{"formula": "reaction Ni(Me-amd)2* → Ni(CH3NC(CH3)NCH2)(Me-amd)* + H* on Al/Ni-terminated NiAl(110) precovered with 7.3 CH3 per nm²", "case": "1.64 nm² cell, Me-amd: N,N'-dimethylacetamidinate", "xc": "harmonic transition-state theory on optB88-vdW//rev-vdW-DF2", "remark": "the same calculation in rev-vdW-DF2 missed its lab check on clean surfaces' barriers; the surface itself rearranges; a bond is so stretched that an adsorbate may be little more than its pieces; the layer rearranges into a higher form than its reference, and a lower one may exist; the barrier may be far too high, as the path may not begin at the reactant's lowest pose; may be too fast, as any rise to the separated fragments isn't counted", "log10(kf/s⁻¹) at 200 °C": -3.7, "log10(kf/s⁻¹) at 300 °C": -0.9, "log10(kf/s⁻¹) at 400 °C": 1.1}
{"formula": "Mo(C6H6)2* dissociation into Mo(C6H6)* and C6H6* on O-precovered Mo(110) (11.4 O/nm²)", "case": "surface cell area 1.75 nm²", "xc": "harmonic transition-state theory on r²SCAN+rVV10//rev-vdW-DF2", "remark": "the same calculation in rev-vdW-DF2 missed its lab check on clean surfaces' barriers; includes a transfer of charge that depends on the cell, and is probably overstated; the layer has a lower arrangement that the search missed; the path may rise further; only an estimate, as no saddle converged", "log10(kf/s⁻¹) at 200 °C": 5.4, "log10(kf/s⁻¹) at 300 °C": 6.6, "log10(kf/s⁻¹) at 400 °C": 7.5}
{"formula": "CH3* → CH2* + H* on Rh(100)", "xc": "harmonic transition-state theory on rev-vdW-DF2", "remark": "this method missed its lab check on barriers", "log10(kf/s⁻¹) at 200 °C": 10.2, "log10(kf/s⁻¹) at 300 °C": 10.7, "log10(kf/s⁻¹) at 400 °C": 11.0, "log10 of the reverse rate coefficient in s⁻¹ per surface site at 300 °C, for unit coverages of the reacting species": 7.5}
{"formula": "HCHO* → CH2* + O* on Ru(0001) with 11.8 × 10¹⁴ O atoms/cm² present beforehand", "case": "surface cell area 1.02 nm²", "xc": "harmonic transition-state theory on rev-vdW-DF2", "remark": "this method missed its lab check on clean surfaces' barriers; the barrier may be too high, as the path starts above the reactants' lowest state; the layer rearranges into a higher form than its reference, and a lower one may exist", "log10(kf/s⁻¹) at 200 °C": -0.3, "log10(kf/s⁻¹) at 300 °C": 2.0, "log10(kf/s⁻¹) at 400 °C": 3.7, "log10 of the reverse rate coefficient in s⁻¹ per surface site at 300 °C, for unit coverages of the reacting species": 1.3, "log₁₀ of the reaction probability per gas-surface collision at 300 °C, without blocking by the layer": -12.0}
{"formula": "the reaction Ni(dmap)* → Ni* + dmap* on Al-terminated Ni2Al3(10-11)", "case": "dmap: 1-dimethylamino-2-propoxide", "xc": "harmonic transition-state theory on optB88-vdW//rev-vdW-DF2", "remark": "the same calculation in rev-vdW-DF2 missed its lab check on barriers; an earlier saddle may be higher", "log10(kf/s⁻¹) at 200 °C": 4.1, "log10(kf/s⁻¹) at 300 °C": 5.5, "log10(kf/s⁻¹) at 400 °C": 6.6, "log10 of the reverse rate coefficient in s⁻¹ per surface site at 300 °C, for unit coverages of the reacting species": 7.4}
{"formula": "the reaction cyclo[CH2CH2CH2CH2CH2CH2CHCH]* → cyclo[CH2CH2CH2CHCH2CH2CHCH]* + H* on Ir(100)", "xc": "harmonic transition-state theory on optB88-vdW//rev-vdW-DF2", "remark": "the same calculation in rev-vdW-DF2 missed its lab check on barriers", "log10(kf/s⁻¹) at 200 °C": 6.2, "log10(kf/s⁻¹) at 300 °C": 7.3, "log10(kf/s⁻¹) at 400 °C": 8.0, "log10 of the reverse rate coefficient in s⁻¹ per surface site at 300 °C, for unit coverages of the reacting species": 5.7, "log10 of the reactive sticking probability at 300 °C": 0.0}
{"formula": "the reaction ZrBr4* + SiI3* → ZrBr3* + SiBrI3* on Si-terminated ZrSi2(021) (axes c < a < b)", "xc": "harmonic transition-state theory on RPBE//rev-vdW-DF2", "remark": "only an estimate, as no saddle converged", "log10 of the site-normalized forward rate constant in s⁻¹ at unit coverages, 200 °C": 5.1, "log10 of the site-normalized forward rate constant in s⁻¹ at unit coverages, 300 °C": 6.7, "log10 of the site-normalized forward rate constant in s⁻¹ at unit coverages, 400 °C": 7.8}
{"formula": "reaction SiH3CH3* → SiH2CH3* + H* on Si-terminated CoSi2(111) precovered with 3.6 CO per nm²", "case": "surface cell area 1.12 nm²", "xc": "harmonic transition-state theory on optB88-vdW//rev-vdW-DF2", "remark": "the same calculation in rev-vdW-DF2 missed its lab check on clean surfaces' barriers", "log10(kf/s⁻¹) at 200 °C": 5.5, "log10(kf/s⁻¹) at 300 °C": 6.7, "log10(kf/s⁻¹) at 400 °C": 7.5, "log10 of the reverse rate coefficient in s⁻¹ per surface site at 300 °C, for unit coverages of the reacting species": 5.7}
{"formula": "the reaction Cu(hfac)(vtms)* → Cu(hfac)* + vtms* on Al/Cu-terminated η2-CuAl(001) (axes b < c < a)", "case": "hfac: hexafluoroacetylacetonate, vtms: vinyltrimethylsilane, SiC5H12", "xc": "harmonic transition-state theory on r²SCAN+rVV10//rev-vdW-DF2", "remark": "the same calculation in rev-vdW-DF2 missed its lab check on barriers; it probably has a faster way to split; only an estimate, as no saddle converged", "log10(kf/s⁻¹) at 200 °C": 6.2, "log10(kf/s⁻¹) at 300 °C": 7.5, "log10(kf/s⁻¹) at 400 °C": 8.3, "log10 of the reverse rate coefficient in s⁻¹ per surface site at 300 °C, for unit coverages of the reacting species": 3.6, "log10 of the reactive sticking probability at 300 °C": 0.0}
{"formula": "Al(CH3CH(CH2)CH3)F2* → AlF2* + CH3CH(CH2)CH3* on RuAl(110) (mixed Al/Ru termination)", "xc": "harmonic transition-state theory on RPBE//rev-vdW-DF2", "log10(kf/s⁻¹) at 200 °C": 9.9, "log10(kf/s⁻¹) at 300 °C": 10.4, "log10(kf/s⁻¹) at 400 °C": 10.7, "log10 of the reverse rate coefficient in s⁻¹ per surface site at 300 °C, for unit coverages of the reacting species": 9.3, "log10 of the reactive sticking probability at 300 °C": -2.0}
{"formula": "the reaction TiF4* + SiCl3* → TiF3* + SiCl3F* on Si/Ti-terminated C54-TiSi2(131) (axes a < b < c)", "xc": "harmonic transition-state theory on rev-vdW-DF2", "remark": "this method missed its lab check on barriers; further bonds break past the saddle", "log10 of the site-normalized forward rate constant in s⁻¹ at unit coverages, 200 °C": -2.1, "log10 of the site-normalized forward rate constant in s⁻¹ at unit coverages, 300 °C": 0.5, "log10 of the site-normalized forward rate constant in s⁻¹ at unit coverages, 400 °C": 2.3, "log10 of the reverse rate coefficient in s⁻¹ per surface site at 300 °C, for unit coverages of the reacting species": 11.3}
{"formula": "reaction Mo(Cp)* → Mo* + (Cp)* on Mo/Si-terminated tetragonal MoSi2(110)", "xc": "harmonic transition-state theory on rev-vdW-DF2", "remark": "this method missed its lab check on barriers; DFT didn't follow the whole path", "log10(kf/s⁻¹) at 200 °C": -9.5, "log10(kf/s⁻¹) at 300 °C": -5.8, "log10(kf/s⁻¹) at 400 °C": -3.2, "log10 of the reverse rate coefficient in s⁻¹ per surface site at 300 °C, for unit coverages of the reacting species": 10.5}
{"formula": "reaction HfCp2(NH)* → HfCp(NH)* + (Cp)* on Hf/N-terminated HfN(100)", "xc": "harmonic transition-state theory on rev-vdW-DF2", "remark": "this method missed its lab check on barriers; an adsorbate's ring lies on the surface, and has nearly left its metal", "log10(kf/s⁻¹) at 200 °C": 10.5, "log10(kf/s⁻¹) at 300 °C": 11.0, "log10(kf/s⁻¹) at 400 °C": 11.4}
{"formula": "decomposition of Ni(CH2CHCH2)2* to Ni(CH2CHCH2)(CH2CCH2)* + H* over silicon-terminated NiSi2(111) with preadsorbed nickel (15.6 atoms/nm²)", "case": "surface cell area 1.15 nm²", "xc": "harmonic transition-state theory on rev-vdW-DF2", "remark": "this method missed its lab check on clean surfaces' barriers; an adsorbed state may be short-lived; may be too fast, as any rise to the separated fragments isn't counted", "log10(kf/s⁻¹) at 200 °C": 4.8, "log10(kf/s⁻¹) at 300 °C": 6.2, "log10(kf/s⁻¹) at 400 °C": 7.2}
{"formula": "Al(CH3)F(ads) → Al(CH3)(ads) + F(ads) on Al-terminated D023-ZrAl3(110)", "xc": "harmonic transition-state theory on optB88-vdW//rev-vdW-DF2", "remark": "the same calculation in rev-vdW-DF2 missed its lab check on barriers", "log10(kf/s⁻¹) at 200 °C": 8.3, "log10(kf/s⁻¹) at 300 °C": 9.2, "log10(kf/s⁻¹) at 400 °C": 9.8, "log10 of the reverse rate coefficient in s⁻¹ per surface site at 300 °C, for unit coverages of the reacting species": 10.9}
{"formula": "hydrogen transfer from adsorbed CH3CH2CH2CH2 to the Si-terminated HfSi(210) surface (b < c < a setting) to form adsorbed CH3CH2CH2CH", "xc": "harmonic transition-state theory on r²SCAN+rVV10//rev-vdW-DF2", "remark": "the same calculation in rev-vdW-DF2 missed its lab check on barriers", "log10(kf/s⁻¹) at 200 °C": 6.2, "log10(kf/s⁻¹) at 300 °C": 7.5, "log10(kf/s⁻¹) at 400 °C": 8.3, "log10 of the reverse rate coefficient in s⁻¹ per surface site at 300 °C, for unit coverages of the reacting species": 3.2}
{"formula": "reaction Si2Cl6* → 2 SiCl3* on Ni/Si-terminated NiSi(010) (axes b < a < c)", "xc": "harmonic transition-state theory on r²SCAN+rVV10//rev-vdW-DF2", "remark": "the same calculation in rev-vdW-DF2 missed its lab check on barriers; a lower path, on which other bonds change too, may exist; DFT didn't follow the whole path", "log10(kf/s⁻¹) at 200 °C": 9.8, "log10(kf/s⁻¹) at 300 °C": 10.2, "log10(kf/s⁻¹) at 400 °C": 10.5, "log10 of the reverse rate coefficient in s⁻¹ per surface site at 300 °C, for unit coverages of the reacting species": -6.5, "log10 of the reactive sticking probability at 300 °C": -1.6}
{"formula": "elementary step CH3NCH2* → CH3NCH* + H* on the Al/Cu-terminated θ-CuAl2(101) surface", "xc": "harmonic transition-state theory on r²SCAN+rVV10//rev-vdW-DF2", "remark": "the same calculation in rev-vdW-DF2 missed its lab check on barriers", "log10(kf/s⁻¹) at 200 °C": 4.4, "log10(kf/s⁻¹) at 300 °C": 6.1, "log10(kf/s⁻¹) at 400 °C": 7.3, "log10 of the reverse rate coefficient in s⁻¹ per surface site at 300 °C, for unit coverages of the reacting species": 5.6, "log10 of the reactive sticking probability at 300 °C": 0.0}
{"formula": "reaction RuF5* → RuF4* + F* on Ru/Si-terminated CsCl-type RuSi(110) with 16.5 Ru per nm² preadsorbed", "case": "surface cell area 0.97 nm²", "xc": "harmonic transition-state theory on optB88-vdW//rev-vdW-DF2", "remark": "the same calculation in rev-vdW-DF2 missed its lab check on clean surfaces' barriers; the program warned about an electronic state; it may split as it lands; may be too fast, as any rise to the separated fragments isn't counted", "log10(kf/s⁻¹) at 200 °C": 9.6, "log10(kf/s⁻¹) at 300 °C": 10.3, "log10(kf/s⁻¹) at 400 °C": 10.8}
{"formula": "the reaction Ni(CH2CHCH2)2* → Ni(CH2CHCH2)(CH2CCH2)* + H* on Ni-terminated δ-Ni2Si(100) (axes b < a < c) precovered with 2.9 CH2CHCH2 per nm²", "case": "1.05 nm² cell", "xc": "harmonic transition-state theory on optB88-vdW//rev-vdW-DF2", "remark": "the same calculation in rev-vdW-DF2 missed its lab check on clean surfaces' barriers; the layer rearranges into a higher form than its reference, and a lower one may exist; may be too fast, as any rise to the separated fragments isn't counted", "log10(kf/s⁻¹) at 200 °C": -0.7, "log10(kf/s⁻¹) at 300 °C": 1.6, "log10(kf/s⁻¹) at 400 °C": 3.2, "log₁₀ of the reaction probability per gas-surface collision at 300 °C, without blocking by the layer": -8.7}
{"formula": "SiH3CH3* dissociation to CH3* and SiH3* on the Si-terminated Mo3Si(110) surface at a precoverage of 7.4 Br nm⁻²", "case": "surface cell area 1.35 nm²", "xc": "harmonic transition-state theory on RPBE//rev-vdW-DF2", "remark": "the reactant is unbound in this method, so this means little", "log10(kf/s⁻¹) at 200 °C": -16.1, "log10(kf/s⁻¹) at 300 °C": -11.6, "log10(kf/s⁻¹) at 400 °C": -8.4}